At the DFT-PBEsol level, La_Ba in Ba2MgPd4In3 [#21] (site fraction 1/6) shows a DOS near EF (about ±0.4 eV) of 0.570 states/eV per atom.